Computed values

- KNa3Ta2Nb2O12 (P-4m2, tetragonal): DFT (PBEsol) (remark: doubtful: it includes the strain energy of another functional's geometry) E_mix (ref. K2TaNbO6 and Na2TaNbO6, both Fm-3m) 0.748 meV per atom
- KNaTaNbO6 (F-43m, cubic): DFT (PBEsol) (remark: doubtful: it includes the strain energy of another functional's geometry) E_mix (ref. K2TaNbO6 and Na2TaNbO6, both Fm-3m) 1.616 meV per atom